First-principles data

beta-tin(110) surface, 6.2-Å-thick slab / LDA (VWN) (remark: doubtful) / density of states within about 0.2 eV of the Fermi level 0.961 states/eV per atom